Computed values

| Crystal | System | Theory | Remark | Result |
|---|---|---|---|---|
| clean Cu(111) | reaction Hf(NEtMe)4 → C12H31HfN4* + H* (by C-H scission; Hf(NEtMe)4 = tetrakis(ethylmethylamido)hafnium) at a full inhibitor layer of 3-hexyne (bound by hexyne → C6H9* + ½ H2; 2.7 per nm²), less one molecule per cell,, 1.48 nm² cell | optB88-vdW//r2SCAN+rVV10 | not checked against measurements; the inhibitors move aside, over an unknown barrier | transition-state energy relative to the separated reactants 0.04 eV; activation barrier from the adsorbed state 1.35 eV; transition-state energy difference between the inhibited and uninhibited surfaces (inhibited − uninhibited, each at its best site) 0.96 eV |
| LaCl3 surface with (10-10) orientation | reaction La(OiPr)2* + Cl* → La vacancy + LaCl(OiPr)2(g) at a top La atom (originally bonded to 8 Cl), 1.96 nm² cell | RPBE//r2SCAN+rVV10 | not checked against measurements | desorption energy of the etching product 1.15 eV |
| gas-phase dissociative electron attachment e⁻ + SiMe3(OCH2CF3) → SiMe3 + OCH2CF3⁻ | - | ωB97M-V//ωB97X-D3(BJ) | not checked against measurements | 0 K thermochemical threshold energy 2.75 eV |
| polar Pca2₁ phase of ZrO2 with 12.5 cat.% Al and compensating vacancies on 3.12% of O sites | stress-free, one quasi-random Zr28Al4O62 cell, lowest unconstrained path found for polarization reversal in 32 formula units | LDA | not checked against measurements; the polar phase is strongly distorted | energy barrier for polarization reversal 84.8 meV per formula unit |
| cyclo[C(CHCH)CCHCHCHCH](ads) on Ru(10-15) | - | rev-vdW-DF2 | this method missed its lab check | E_form using CH4 gas and H2 gas as references 6.03 eV |
| gaseous Pt(MeCp)Me | name: methyl(methylcyclopentadienyl)platinum | ωB97M-V//ωB97X-D3(BJ) | - | Pt 5d character of the added electron's orbital after structural rearrangement of the anion 52 %; Pt 6s character of the added electron's orbital after structural rearrangement of the anion 24 %; C 2p character of the added electron's orbital after structural rearrangement of the anion 22 %; excess-electron orbital RMS radius, rearranged anion 1.8 angstrom |
| HfO2 (polar orthorhombic, Pca2_1) with Sc on 6.25% of cation sites and O-site vacancies of which 1.56% of O sites are compensating and 1.56% uncompensated | stress-free, one quasi-random Hf30Sc2O62 cell, uniform polarization reversal with oxygen crossing the cation planes, through Pbcm | r2SCAN | not checked against measurements | energy barrier for polarization reversal 179.1 meV per formula unit; end-point energy difference of the switching path (final minus initial) at fixed dopant arrangement 11.7 meV per formula unit; Ps = ΔP/2 along the c axis 68.6 μC/cm² |
| indium gallium oxide (amorphous, 3 In per 1 Ga) | H on metal at an O vacancy holding two H (charge 0) | HSE06 on r2SCAN geometries | such values missed their lab check, which had only other elements; a learned potential made the glass | average absolute value of C_Q(²H) across 8 sites 0.071 MHz; ²H quadrupole coupling e²qQ/h (C_Q), smallest magnitude among 8 sites 0.038 MHz; maximum magnitude of the ²H quadrupolar coupling constant C_Q over 8 sites 0.108 MHz; spread (1 s.d.) in the absolute value of the nuclear quadrupole coupling constant C_Q of ²H among 8 sites 0.025 MHz |
| slab model of the monoclinic HfO2 (011) surface (P21/c, free-standing, 8 cation layers) | 2×1 cell, bare | r2SCAN+rVV10 | not checked against measurements; rough | ΔE(S→T) 4.5 eV |
| a 5-layer stack of H-MoTe2 in AbA BcB CaC AbA BcB stacking | sites lettered from the bottom, anions in capitals | HSE06 on r2SCAN+rVV10 geometries | not checked against measurements | CBM at 0.60 of Γ→K vs. vacuum (top surface) -3.930 eV; fraction of the CBM state localized on layer 1 from the bottom 28 %; fraction of the CBM state localized on layer 2 from the bottom 40 %; fraction of the CBM state localized on layer 3 from the bottom 23 %; fraction of the CBM state localized on layer 4 from the bottom 7 %; fraction of the CBM state localized on layer 5 from the bottom 1 % |
| CH2NCH adsorbed on the Ir (111) facet | - | RPBE//rev-vdW-DF2 | the same calculation in rev-vdW-DF2 missed its lab check | E_f [CH4(g)/NH3(g)/H2(g) reference] 3.16 eV |
| electron-induced heterolytic cleavage SiCl4 → SiCl3⁺ + Cl⁻ in the gas phase | - | B2GP-PLYP-D3(BJ)//ωB97X-D3(BJ) | not checked against measurements | 0 K thermochemical threshold energy 8.92 eV |
| reactant complex of the gas-phase reaction Al(CH3CH(CH3)O)(CH3)2 + SiH3OH → Al(CH3CH(CH3)O)(OSiH3)(CH3) + CH4 | singlet; second reactant: a molecular model of a lone silanol, in its smallest model; surface modeled: silica | ωB97M-V//ωB97X-D3(BJ) | not checked against measurements | enthalpy at 298 K with respect to the infinitely separated reactants -99.9 kJ mol⁻¹ |
| gas-phase reaction Fe(dmamp)3 → Fe(dmamp)2 + dmamp | dmamp: 1-dimethylamino-2-methyl-2-propoxo | a collision-limit estimate on ωB97M-V//PBE0-D3(BJ) | not checked against measurements; a ground state's spin is unsure | upper limit of log10 k∞ (k∞ in s⁻¹) at 200 °C -6.5; upper limit of log10 k∞ (k∞ in s⁻¹) at 300 °C -1.6; upper limit of log10 k∞ (k∞ in s⁻¹) at 400 °C 1.9 |
| the gas-phase reaction Ta(OtBu)5 + H2S → Ta(OtBu)4(SH) + tBuOH | - | transition-state theory on ωB97M-V//PBE0-D3(BJ) | not checked against measurements; the saddle lies below the separated products; the barrier from the reactants' complex may be much higher | base-10 logarithm of the per-molecule reaction rate in s⁻¹ at 200 °C and p(co-reactant) = 100 Pa 0.3; base-10 logarithm of the per-molecule reaction rate in s⁻¹ at 300 °C and p(co-reactant) = 100 Pa 0.5; base-10 logarithm of the per-molecule reaction rate in s⁻¹ at 400 °C and p(co-reactant) = 100 Pa 0.7 |
| sphalerite-structure AlN:(Mg,Zr) with 16.7 at.% Mg and 16.7 at.% Zr relative to all cations | stress-free, one quasi-random Al32Mg8Zr8N48 cell | r2SCAN+rVV10 | - | CN_eff(Al) 3.9; average bond length lav of Al 1.905 angstrom; CN_eff(Zr) 4.0; average bond length lav of Zr 2.058 angstrom; CN_eff(Mg) 4.0; average bond length lav of Mg 2.070 angstrom |